Calculated properties

G0W0 from r²SCAN predicts that In₃AsSe₃ in Cm, monoclinic (start: r²SCAN) has a least direct gap by G0W0 from r2SCAN of 1.12 eV and an excess of the least direct gap over the band gap by G0W0 from r2SCAN of 0.00 eV.

G0W0 from r²SCAN predicts that TlYTe4 in P4/nbm (start: r²SCAN) has a least direct gap by G0W0 from r2SCAN of 1.77 eV and an excess of the least direct gap over the band gap by G0W0 from r2SCAN of 1.03 eV.

G0W0 from r²SCAN predicts that wurtzite ZnS in P6₃mc, hexagonal (start: r²SCAN) has a least direct gap by G0W0 from r2SCAN of 3.77 eV and an excess of the least direct gap over the band gap by G0W0 from r2SCAN of 0.00 eV. In the lab, ZnS (P63mc) shows a band gap of 3.91 eV (2H, 2 K, gap at Gamma).

G0W0 from r²SCAN gives inverse spinel SnZn₂O₄ in Imma, orthorhombic (start: r²SCAN) a least direct gap by G0W0 from r2SCAN of 3.30 eV and an excess of the least direct gap over the band gap by G0W0 from r2SCAN of 0.04 eV.

G0W0 from r²SCAN predicts that 8H-SiC in P63mc (start: r²SCAN) has a least direct gap by G0W0 from r2SCAN of 4.21 eV and an excess of the least direct gap over the band gap by G0W0 from r2SCAN of 1.19 eV. As measured, SiC (cubic, F-43m) has a smallest direct gap of 6.0 eV (300 K).

G0W0 from r²SCAN gives 2H-WSe₂ in P6₃/mmc, hexagonal (start: r²SCAN) a least direct gap by G0W0 from r2SCAN of 1.93 eV and an excess of the least direct gap over the band gap by G0W0 from r2SCAN of 0.46 eV. Experiment gives it a smallest direct gap of 1.71 eV (2H, 77 K, A exciton transition energy, exciton binding not added).

G0W0 from r²SCAN gives zinc-blende MgSe in F-43m, cubic (start: r²SCAN) a least direct gap by G0W0 from r2SCAN of 4.63 eV and an excess of the least direct gap over the band gap by G0W0 from r2SCAN of 0.00 eV. As measured, it has a band gap of 4.05 eV (zinc blende, 300 K).

G0W0 from r²SCAN gives AlMgON in R3m, rhombohedral (start: r²SCAN) a least direct gap by G0W0 from r2SCAN of 5.48 eV and an excess of the least direct gap over the band gap by G0W0 from r2SCAN of 0.00 eV.

G0W0 from r²SCAN gives chalcopyrite ZnGeSb2 in I-42d (start: r²SCAN) a least direct gap by G0W0 from r2SCAN of 0.69 eV and an excess of the least direct gap over the band gap by G0W0 from r2SCAN of 0.00 eV.

G0W0 from r²SCAN predicts that BeSO₄ in I-4, tetragonal (start: r²SCAN) has a least direct gap by G0W0 from r2SCAN of 11.17 eV and an excess of the least direct gap over the band gap by G0W0 from r2SCAN of 0.09 eV.

G0W0 from r²SCAN gives SrMg2Sb2 in P-3m1 (start: r²SCAN) a least direct gap by G0W0 from r2SCAN of 2.64 eV and an excess of the least direct gap over the band gap by G0W0 from r2SCAN of 0.70 eV.

G0W0 from r²SCAN predicts that TlNdTe2 in R-3m (start: r²SCAN) (remark: 4f levels left out) has a least direct gap by G0W0 from r2SCAN of 2.38 eV and an excess of the least direct gap over the band gap by G0W0 from r2SCAN of 0.91 eV.

G0W0 from r²SCAN predicts that BaSr2O3 in P-3m1 (start: r²SCAN) has a least direct gap by G0W0 from r2SCAN of 4.85 eV and an excess of the least direct gap over the band gap by G0W0 from r2SCAN of 0.00 eV.

G0W0 from r²SCAN gives Ruddlesden-Popper SnBa₂O₄ (start: r²SCAN) a least direct gap by G0W0 from r2SCAN of 5.18 eV and an excess of the least direct gap over the band gap by G0W0 from r2SCAN of 0.37 eV.

G0W0 from r²SCAN predicts that PbS in Pnma, orthorhombic (start: r²SCAN) has a least direct gap by G0W0 from r2SCAN of 1.85 eV and an excess of the least direct gap over the band gap by G0W0 from r2SCAN of 0.05 eV. As measured, PbS (rocksalt, Fm-3m) has a smallest direct gap of 0.41 eV (300 K).

G0W0 from r²SCAN gives 2H-AuAlO2 in P63/mmc (start: r²SCAN) a least direct gap by G0W0 from r2SCAN of 2.83 eV and an excess of the least direct gap over the band gap by G0W0 from r2SCAN of 0.97 eV.

G0W0 from r²SCAN predicts that rock-salt PbTe (start: r²SCAN) has a least direct gap by G0W0 from r2SCAN of 1.26 eV and an excess of the least direct gap over the band gap by G0W0 from r2SCAN of 0.00 eV. In the lab, PbTe (Fm-3m) shows a smallest direct gap of 0.32 eV (rocksalt, 300 K, direct).

G0W0 from r²SCAN gives ScYN₂ in R-3m, rhombohedral (start: r²SCAN) a least direct gap by G0W0 from r2SCAN of 1.74 eV and an excess of the least direct gap over the band gap by G0W0 from r2SCAN of 0.71 eV.

G0W0 from r²SCAN gives thiogallate-type Al₂CdS₄ (start: r²SCAN) a least direct gap by G0W0 from r2SCAN of 4.64 eV and an excess of the least direct gap over the band gap by G0W0 from r2SCAN of 0.04 eV. When Al2CdS4 (I-4) is measured, the band gap is 4.2 eV (tetragonal, approximate).

G0W0 from r²SCAN gives HgCd4S5 in R3m (start: r²SCAN) a least direct gap by G0W0 from r2SCAN of 1.63 eV and an excess of the least direct gap over the band gap by G0W0 from r2SCAN of 0.00 eV.

G0W0 from r²SCAN gives CdCsP in P4/nmm, tetragonal (start: r²SCAN) a least direct gap by G0W0 from r2SCAN of 1.27 eV and an excess of the least direct gap over the band gap by G0W0 from r2SCAN of 0.07 eV.

G0W0 from r²SCAN predicts that AgNd₅Se₈ in I-4, tetragonal (remark: 4f levels left out) has a least direct gap by G0W0 from r2SCAN of 2.69 eV and an excess of the least direct gap over the band gap by G0W0 from r2SCAN of 0.19 eV.

G0W0 from r²SCAN predicts that SnIn₂ZnP₄ in I-42m, tetragonal (start: r²SCAN) has a least direct gap by G0W0 from r2SCAN of 1.47 eV and an excess of the least direct gap over the band gap by G0W0 from r2SCAN of 0.00 eV.

G0W0 from r²SCAN predicts that In₅La₃O₁₂ in Ia-3d, cubic (start: r²SCAN) has a least direct gap by G0W0 from r2SCAN of 4.11 eV and an excess of the least direct gap over the band gap by G0W0 from r2SCAN of 0.00 eV.

G0W0 from r²SCAN predicts that SrGeSe2 in Pmc21 (start: r²SCAN) has a least direct gap by G0W0 from r2SCAN of 1.35 eV and an excess of the least direct gap over the band gap by G0W0 from r2SCAN of 0.03 eV.

G0W0 from r²SCAN predicts that BeCd₃S₄ in I-42m, tetragonal (start: r²SCAN) has a least direct gap by G0W0 from r2SCAN of 3.09 eV and an excess of the least direct gap over the band gap by G0W0 from r2SCAN of 0.00 eV.

G0W0 from r²SCAN predicts that ordered Mg₀.₇₅Hg₀.₂₅S in P-43m, cubic (start: r²SCAN) has a least direct gap by G0W0 from r2SCAN of 3.69 eV and an excess of the least direct gap over the band gap by G0W0 from r2SCAN of 0.00 eV.

G0W0 from r²SCAN predicts that ordered Ga₀.₇₅Al₀.₂₅P in I-42m, tetragonal (start: r²SCAN) has a least direct gap by G0W0 from r2SCAN of 2.51 eV and an excess of the least direct gap over the band gap by G0W0 from r2SCAN of 0.04 eV.

G0W0 from r²SCAN gives rutile SnO2 in P42/mnm (start: r²SCAN) a least direct gap by G0W0 from r2SCAN of 3.48 eV and an excess of the least direct gap over the band gap by G0W0 from r2SCAN of 0.00 eV. Measurements on it find a band gap of 3.5 eV (n-type electrode).

G0W0 from r²SCAN predicts that Ta₇InO₁₉ in P-6c2, hexagonal (start: r²SCAN) has a least direct gap by G0W0 from r2SCAN of 3.94 eV and an excess of the least direct gap over the band gap by G0W0 from r2SCAN of 0.00 eV.

G0W0 from r²SCAN predicts that triclinic WO3 in P-1 (start: r²SCAN) has a least direct gap by G0W0 from r2SCAN of 3.21 eV and an excess of the least direct gap over the band gap by G0W0 from r2SCAN of 0.00 eV. Experiment gives WO3 (P-1) a band gap of 2.6 eV (δ (triclinic), before transition to ε phase near -40 C).

G0W0 from r²SCAN predicts that Ca2MgO3 in P-3m1 (start: r²SCAN) has a least direct gap by G0W0 from r2SCAN of 6.94 eV and an excess of the least direct gap over the band gap by G0W0 from r2SCAN of 0.00 eV.